Simulation summary

Crystal; Symmetry; System; Functional; Result
orthorhombic Cu5IrWTi3; #38; external pressure of 2 GPa; DFT (r2SCAN); "a-axis lattice constant 4.381 Å; b-axis lattice constant 4.365 Å; length of lattice vector c 14.20 Å; density 10.24 g/cc; average nearest-neighbor distance 2.567 Å; shortest Cu nearest-neighbour distance 2.495 Å"
GeSi2N4; R3m; +3% uniaxial strain along [0001]; DFT (PBE); "a-axis lattice constant 5.604 Å; length of lattice vector c 14.26 Å; density 4.749 g/cc; average nearest-neighbor distance 1.873 Å; shortest Si nearest-neighbour distance 1.808 Å; longest Si–X distance (X = first-shell neighbor) 1.948 Å"
orthorhombic Ti3WSi4; #25; external pressure of 4 GPa; DFT (r2SCAN); "a-axis lattice constant 2.964 Å; b-axis lattice constant 8.104 Å; length of lattice vector c 4.792 Å; density 6.344 g/cc; average nearest-neighbor distance 2.602 Å; shortest W nearest-neighbour distance 2.583 Å"
hexagonal HgSnSe2; #187; -; rev-vdW-DF2; "a-axis lattice constant 4.290 Å; length of lattice vector c 16.76 Å; density 5.934 g/cc; average nearest-neighbor distance 2.706 Å"
Ru2IrCo; P3m1; -; DFT (PBE); "a-axis lattice constant 2.705 Å; length of lattice vector c 25.34 Å; density 14.06 g/cc; average nearest-neighbor distance 2.601 Å; shortest Ru nearest-neighbour distance 2.562 Å; longest Ru–X distance (X = first-shell neighbor) 2.712 Å"
orthorhombic Al6Co4Fe2Tm; #71; -; DFT (PBE); "a-axis lattice constant 5.032 Å; b-axis lattice constant 8.342 Å; length of lattice vector c 8.447 Å"
Bi4Te2Se; R-3m; +0.8% uniaxial strain along [1-100]; PBE+D3(BJ); "a-axis lattice constant 4.412 Å; length of lattice vector c 40.74 Å; density 8.533 g/cc; average nearest-neighbor distance 3.067 Å; shortest Bi nearest-neighbour distance 3.048 Å; longest Bi–X distance (X = first-shell neighbor) 3.097 Å"
SnPt2S6; -; sheet; DFT (r2SCAN); "a-axis lattice constant 3.584 Å; b-axis lattice constant 18.53 Å; average nearest-neighbor distance 2.408 Å; thickness between the outermost atoms 2.813 Å"